Compound  Case  Theory  Remark  Result
reaction Al(CH3)2Cl* → Al(CH3)Cl* + CH3* on Al/Ni-terminated NiAl(110) precovered with 2.4 dmap per nm²  1.64 nm² cell, dmap: 1-dimethylamino-2-propoxide  harmonic transition-state theory on rev-vdW-DF2  this method missed its lab check on clean surfaces' barriers; the layer has a lower arrangement that the search missed; the barrier may be too high, as the path starts above the reactants' lowest state; the layer rearranges into a higher form than its reference, and a lower one may exist; may be too fast, as any rise to the separated fragments isn't counted  log10 of the forward rate coefficient in s⁻¹ at 200 °C 9.1; log10 of the forward rate coefficient in s⁻¹ at 300 °C 9.7; log10 of the forward rate coefficient in s⁻¹ at 400 °C 10.1
the reaction MoOCl3* → MoCl3* + O* on Mo(110) precovered with 14.3 Al per nm²  1.12 nm² cell  harmonic transition-state theory on RPBE//rev-vdW-DF2  it may split as it lands; may be too fast, as any rise to the separated fragments isn't counted; further bonds break past the saddle  log10 of the forward rate coefficient in s⁻¹ at 200 °C 8.9; log10 of the forward rate coefficient in s⁻¹ at 300 °C 9.6; log10 of the forward rate coefficient in s⁻¹ at 400 °C 10.1
reaction Zr(cyclo[C(CH2)CHCHCHCH])(MeCp)* → Zr(MeCp)* + cyclo[C(CH2)CHCHCHCH]* on Si-terminated ZrSi2(021) (axes c < a < b)  -  harmonic transition-state theory on RPBE//rev-vdW-DF2  a lower path, on which other bonds change too, may exist; only an estimate, as no saddle converged  log10 of the forward rate coefficient in s⁻¹ at 200 °C -1.0; log10 of the forward rate coefficient in s⁻¹ at 300 °C 1.7; log10 of the forward rate coefficient in s⁻¹ at 400 °C 3.6; lg(k_rev/s⁻¹) at 300 °C, site-normalised, unit coverages -3.8
N2H4* dissociation to NH2NH* + H* on Cl/Ru(0001) with 5.9 Cl atoms/nm²  slab area 1.02 × 10⁻¹⁴ cm² per cell  harmonic transition-state theory on RPBE//rev-vdW-DF2  -  log10 of the forward rate coefficient in s⁻¹ at 200 °C 1.8; log10 of the forward rate coefficient in s⁻¹ at 300 °C 3.9; log10 of the forward rate coefficient in s⁻¹ at 400 °C 5.3; lg(k_rev/s⁻¹) at 300 °C, site-normalised, unit coverages 4.2
reaction Zr(CH3)Cp2Cl* + H* → ZrCp2Cl* + CH4* on Al-terminated D023-ZrAl3(110)  -  harmonic transition-state theory on optB88-vdW//rev-vdW-DF2  the same calculation in rev-vdW-DF2 missed its lab check on barriers; a lower minimum lies just before the saddle  log10 k_fwd (s⁻¹ per site, unit coverages) at 200 °C 4.5; log10 k_fwd (s⁻¹ per site, unit coverages) at 300 °C 5.8; log10 k_fwd (s⁻¹ per site, unit coverages) at 400 °C 6.8
H loss from SiH3OCH(CH2N(CH3)2)(CH3)* to give SiH2OCH(CH2N(CH3)2)(CH3)* + H* on the Ni(111) facet  -  harmonic transition-state theory on RPBE//rev-vdW-DF2  the path may rise further; it probably has a faster way to split; only an estimate, as no saddle converged; the reactant is unbound in this method, so this means little  log10 of the forward rate coefficient in s⁻¹ at 200 °C 6.6; log10 of the forward rate coefficient in s⁻¹ at 300 °C 7.6; log10 of the forward rate coefficient in s⁻¹ at 400 °C 8.2
adsorbed NbBr5 reacting with adsorbed H to give adsorbed NbBr4 plus adsorbed HBr on the Si-terminated (10-12) surface of NbSi2 precovered with 9.8 H per nm²  slab area 1.53 × 10⁻¹⁴ cm² per cell  harmonic transition-state theory on optB88-vdW//rev-vdW-DF2  the same calculation in rev-vdW-DF2 missed its lab check on clean surfaces' barriers; the surface itself rearranges; the layer rearranges into a higher form than its reference, and a lower one may exist; it may split as it lands; the barrier may be too high, as the path starts above the reactants' lowest state; the saddle has no imaginary mode on a rigid slab; may be too fast, as any rise to the separated fragments isn't counted  log10 k_fwd (s⁻¹ per site, unit coverages) at 200 °C -3.9; log10 k_fwd (s⁻¹ per site, unit coverages) at 300 °C -0.7; log10 k_fwd (s⁻¹ per site, unit coverages) at 400 °C 1.5
surface reaction Co(CH2CHCH2)(CO)3* + O* ⟶ Co(CH2CHCH)(CO)3* + OH* on the Co(0001) slab  -  harmonic transition-state theory on RPBE//rev-vdW-DF2  a ligand is bound by another atom than usual  log10 k_fwd (s⁻¹ per site, unit coverages) at 200 °C 1.9; log10 k_fwd (s⁻¹ per site, unit coverages) at 300 °C 3.9; log10 k_fwd (s⁻¹ per site, unit coverages) at 400 °C 5.3